Calculated properties

Crystal	Space group	System	Functional	Remark	Result
extra aluminum atom in fluorosilicate glass (SiOF) with F content of 7%	-	Fermi level in the centre of the gap	DD-PBE0 on r2SCAN geometries	not checked against measurements; the glass is a bond-switching model	stable charge state q 1 e
additional La atom in organosilicate glass (SiCOH) with a 25% fraction of CH₂ bridging groups	-	Fermi level in the centre of the gap	r2SCAN	not checked against measurements; the glass is a bond-switching model	stable charge state q 1 e
Co atom dissolved interstitially in amorphous SiOCN with 11% H content	-	Fermi level in the centre of the gap	PBEsol on r2SCAN geometries	not checked against measurements; the glass is a bond-switching model; this method may prefer other sites	stable charge state q 0.00 e
Cu atom dissolved interstitially in amorphous WO₃	-	Fermi level in the centre of the gap	DD-PBE0 on r2SCAN geometries	not checked against measurements; a learned potential made the glass	stable charge state q 2 e
extra Co atom in OSG (SiCOH) with a methyl group on every Si	-	Fermi level in the centre of the gap	HSE06 on r2SCAN geometries	not checked against measurements; the glass is a bond-switching model; a higher charge may be more stable	stable charge state q 1 e
gallium mononitride (GaN)	P6₃mc	hydrogen on the nitrogen sublattice at a threading mixed dislocation with b = 1/3⟨11-23⟩, 1/3⟨11-23⟩ dislocation on (1-100), line parallel to [0001], energetically preferred core among those found, defect–defect distance along the line 10.4 Å	HSE06 on r2SCAN geometries	not checked against measurements	lowest-formation-energy charge state in the dislocation core, E_F at midgap 2 e; ground-state charge of the defect in bulk material away from the dislocation, E_F at the middle of the band gap 2 e; (+2/0) transition level above the bulk valence band maximum for the defect at the dislocation core 1.83 eV; (0/-2) transition level above the bulk valence band maximum for the defect at the dislocation core 2.55 eV; charge transition level ε(+2/0) in the bulk, relative to the VBM 2.28 eV
Al atom dissolved interstitially in amorphous Ga₂O₃	-	Fermi level in the centre of the gap	PBEsol on r2SCAN geometries	not checked against measurements; a learned potential made the glass	stable charge state q 3 e
Mo atom dissolved interstitially in amorphous GeSe₂	-	Fermi level in the centre of the gap	PBEsol on r2SCAN geometries	not checked against measurements; a learned potential made the glass; no lower charge was tried; the guest binds to a flaw of the glass in some cells	stable charge state q 0.00 e
Na atom dissolved interstitially in amorphous Zn₂SiO₄	-	Fermi level in the centre of the gap	PBEsol on r2SCAN geometries	not checked against measurements; a learned potential made the glass	stable charge state q 1 e
a-SiOₓ, x = 1.5, with a single Cu interstitial	-	Fermi level in the centre of the gap	DD-PBE0 on r2SCAN geometries	not checked against measurements; the glass is a bond-switching model	stable charge state q 1 e
an extra K atom in amorphous CaMgSi2O6	-	Fermi level at mid-gap	DD-PBE0 on r2SCAN geometries	not checked against measurements; a learned potential made the glass	stable charge state q 1 e
Sb atom dissolved interstitially in amorphous Si₃N₄	-	Fermi level in the centre of the gap	HSE06 on r2SCAN geometries	not checked against measurements; a learned potential made the glass; the guest binds to a flaw of the glass in some cells	stable charge state q 1 e